First-principles data

| Crystal | Symmetry | System | Theory | Remark | Defect formation energy [eV] |
|---|---|---|---|---|---|
| CdZn3STe3 | Pm | neutral Te vacancy (site 2 of 3), 32-atom cell, from the pure elements | HSE06 hybrid DFT | doubtful: it includes the strain energy of another functional's geometry | 3.4 |
| Ru₂NiAgAl₆ | Amm2 | point defect V(Ru)[0] (next to 9 Al, 1 Ni and 4 Ru), 30-atom cell, from the pure elements | DFT (PBEsol) | - | 2.0 |
| Pt₂Se₃ | C2/m | point defect V(Se)[0] (site 2 of 3), 30-atom cell, Se-rich | PET-OMat-S (machine-learned potential) | doubtful: it includes the strain energy of another functional's geometry | 1.5 |
| Ba₃MgY₃Se₈ | R3̄m | point defect V(Ba)[0], 30-atom cell, from the pure elements | r2SCAN meta-GGA | - | 2.3 |
| BaMgAuZn | R3m | point defect V(Au)[0], 32-atom cell, from the pure elements | PET-OMat-S (machine-learned potential) | - | 1.7 |
| In₂AlAsSb₂ | P3m1 | point defect Al(Sb)[0] (site 2 of 4), 36-atom cell, from the pure elements | DFT (PBEsol) | - | 1.5 |
| Sr₂BeP₂ | Cmc2₁ | point defect Beᵢ[0], 30-atom cell, from the pure elements | r2SCAN meta-GGA | - | 1.5 |
| NbWS₂Se₂ | Cm | point defect S(Se)[0] (site 1 of 4), 24-atom cell, from the pure elements | rVV10 | - | -0.6 |
| ordered In₀.₂Ga₀.₈As | Cm | point defect V(As)[0] (site 2 of 5), 30-atom cell, from the pure elements | SevenNet-l3i5 (machine-learned potential) | - | 2.6 |
| Y₂VIr₃ | R3̄m | point defect Ir(V)[0], 24-atom cell, from the pure elements | HSE06 hybrid DFT | doubtful: it includes the strain energy of another functional's geometry | 0.9 |
| LiCl2 | P-1 | neutral Cl vacancy (1-fold site), 24-atom cell, Li-rich | r2SCAN meta-GGA | doubtful: it includes the strain energy of another functional's geometry | -1.0 |
| Ta₅W₂VC₈ | Cm | point defect v(W)[0] (site 1 of 2), 48-atom cell, from the pure elements | r2SCAN meta-GGA | - | 1.8 |